formula, symmetry, system, functional, theoretical electronic band gap [eV], experiment
chalcopyrite magnesium silicon nitride, "I4̄2d, tetragonal", "(110) facet, 8.1 Å slab", PBE0@PBE, 4.56, bulk MgSiN2 (Pna21): band gap 5.6 eV (X-ray emission and absorption)